Calculated properties

## GeBi2Te4 [R-3m], nanosheet, 2 monolayers
rev-vdW-DF2 results
mean nearest-neighbor separation: 3.042 Å
thickness between the outermost atoms: 24.90 Å
mean interlayer spacing ⟨d⟩: 13.86 Å

## Al2SeS (100) surface [Pmn2_1], 5.6 Å thin film
DFT-PBE results
mean nearest-neighbor separation: 2.275 Å
separation of the film's two opposite outermost atomic planes: 4.361 Å
minimum interatomic distance: 2.169 Å

## SnIn [C2/m], (010) surface, 10.1 Å film
DFT-PBEsol results
mean nearest-neighbor separation: 3.155 Å
separation of the film's two opposite outermost atomic planes: 8.170 Å
minimum interatomic distance: 3.106 Å

## NiGe, (100) surface slab, thickness of about 8 Å, with substitution of the outermost Ge by Al
DFT (LDA) results
mean nearest-neighbor separation: 2.311 Å
thickness between the outermost atoms: 6.774 Å
nearest-neighbour distance from a substitution site to the rest of the slab: 2.328 Å

## ScAl2P3 [P-6m2], (11-20) surface, 5.4 Å film
DFT-PBE results
mean nearest-neighbor separation: 2.439 Å
separation of the film's two opposite outermost atomic planes: 4.215 Å
minimum interatomic distance: 2.380 Å

## In2Ga4Se3S3 [Cm], sheet, 2 layers
r²SCAN+D3(BJ) results
mean nearest-neighbor separation: 2.407 Å
thickness between the outermost atoms: 13.20 Å
mean interlayer spacing ⟨d⟩: 8.117 Å

## Li2AgPb, (110) surface slab, thickness of about 9 Å, with substitution of the outermost Pb by Na
DFT-PBEsol results
mean nearest-neighbor separation: 2.742 Å
thickness between the outermost atoms: 9.434 Å
nearest-neighbour distance from a substitution site to the rest of the slab: 3.043 Å

## layered LiCoO2 (11-20) surface [R-3m], 7.0 Å thin film
DFT-PBEsol results
mean nearest-neighbor separation: 1.896 Å
separation of the film's two opposite outermost atomic planes: 5.478 Å
minimum interatomic distance: 1.841 Å